DFT results

Yb on an α-Ga$_{2}$O$_{3}$(0001) substrate | r2SCAN with HSE06 band edges (remark: this method failed its lab check) | electron injection barrier -0.32 eV | hole injection barrier 4.94 eV